Computed values

crystal & symmetry & system & theory & remark & result \\
\hline
HfZrO4 & Pc & La on Hf's site next to Sc on Hf's site, polar orthorhombic phase, Hf and Zr in alternate (001) planes, charge -1, spin 1/2, about C1 symmetry, nucleus: La with 8 O at 2.30 to 2.94 Å, part of the defect, 2.31 Å from the atom with the most spin & PBEsol on HSE06 geometries & this charge is never the stable one & net spin within the atom's Voronoi cell 0.036 electrons \\
β-Si3N4 & - & Ir atom occupying a Si lattice site, charge 0, spin 1/2, about Cs symmetry, nucleus: Si with 4 N at 1.69 to 1.74 Å, 3.13 Å from the atom with the most spin, mean of 2 alike & r2SCAN on HSE06 geometries & - & net spin within the atom's Voronoi cell 0.012 electrons \\
α-Ge & - & Cr substitutional, at the measured lattice, charge 0, spin 1, about Td symmetry, nucleus: Cr with 4 Ge at 2.47 to 2.48 Å, part of the defect and with the most spin & HSE06 & may be spin-contaminated & net spin within the atom's Voronoi cell 3.574 electrons; s-orbital spin population in the atom's PAW sphere 0.048 electrons; Np↑ − Np↓ in the atom's PAW sphere -0.033 electrons; d-orbital spin population in the atom's PAW sphere 3.391 electrons \\
hexagonal GaN & - & Si atom occupying a Ga lattice site adjacent to a Ca atom occupying a Ga lattice site, charge +1, spin 1/2, about C1 symmetry, nucleus: Si with 4 N at 1.73 to 1.80 Å, part of the defect, 5.36 Å from the atom with the most spin & HSE06 & - & net spin within the atom's Voronoi cell 0.000 electrons \\
diamond cubic Si & Fd-3m & Sn on Si's site next to interstitial Co, charge +1, spin 1, about C2v symmetry, nucleus: Si with 4 Si at 2.36 to 2.39 Å and 1 Co at 2.70 Å, 2.7 Å from the atom with the most spin & HSE06 & - & net spin within the atom's Voronoi cell -0.012 electrons; s-orbital spin population in the atom's PAW sphere 0.001 electrons; Np↑ − Np↓ in the atom's PAW sphere -0.008 electrons; d-orbital spin population in the atom's PAW sphere 0.002 electrons \\
monoclinic HfO2 & - & N interstitial defect adjacent to a Sn atom occupying a Hf lattice site, charge +2, spin 1/2, about C1 symmetry, nucleus: Hf with 7 O at 2.02 to 2.24 Å and 1 N at 2.60 Å, 2.6 Å from the atom with the most spin & r2SCAN on HSE06 geometries & - & net spin within the atom's Voronoi cell 0.002 electrons \\
zinc-blende Si0.5Ge0.5 & - & Pd atom occupying a Si lattice site, an ordered alloy, charge -1, spin 1/2, about C1 symmetry, nucleus: Si with 4 Ge at 2.39 to 2.41 Å, 3.91 Å from the atom with the most spin & r2SCAN on HSE06 geometries & not the lowest state that a search found; the ground state is unsure; sensitive to the k-mesh & net spin within the atom's Voronoi cell 0.028 electrons \\
wurtzite AlN & P63mc & N vacancy adjacent to a Si atom occupying an Al lattice site, charge -3, spin 1/2, about Cs symmetry, nucleus: N with 3 Al at 1.80 to 1.82 Å, 2.66 Å from the atom with the most spin, mean of 2 alike & r2SCAN on HSE06 geometries & - & net spin within the atom's Voronoi cell 0.097 electrons \\
zinc-blende GaAs & F-43m & H interstitial defect adjacent to a N atom occupying an As lattice site, charge 0, spin 1/2, about C3v symmetry, nucleus: Ga with 1 H at 2.19 Å and 3 As at 2.43 Å, with the most spin & PBEsol on HSE06 geometries & - & net spin within the atom's Voronoi cell 0.259 electrons \\
zircon-type ZrSiO4 & - & Y atom occupying a Zr lattice site, charge 0, spin 1/2, about C1 symmetry, nucleus: Y with 8 O at 2.22 to 2.39 Å, part of the defect, 4.83 Å from the atom with the most spin & r2SCAN on HSE06 geometries & the defect's images may have set the spin's place & net spin within the atom's Voronoi cell 0.002 electrons \\
C & Fd-3m & Co substitutional, charge -1, spin 1, about C3v symmetry, nucleus: C with 4 C at 1.51 to 1.55 Å, 2.6 Å from the atom with the most spin, mean of 3 alike & r2SCAN on HSE06 geometries & - & net spin within the atom's Voronoi cell 0.013 electrons \\
periclase (MgO) & - & Au atom occupying a Mg lattice site, charge +1, spin 1, about Oh symmetry, nucleus: Au with 6 O at 2.17 Å, part of the defect and with the most spin & PBEsol on HSE06 geometries & - & net spin within the atom's Voronoi cell 0.850 electrons \\